Calculated properties

compound	symmetry	functional	volume [Å³ per atom]
GaNSc3	Pm-3m	SCAN	16.7
BrCl2Cs2Cu2I	Amm2	r2SCAN+D4	31.5
Cu6IrPtRh4	Cm	PET-OMAD-S (machine-learned potential)	12.7
AlF6Ir	R-3	vdW-DF-C09	10.8